{"compound": "ZrRuZn2", "space_group": "P4/mmm", "method": "DFT-PBEsol", "volume [Å³ per atom]": 15}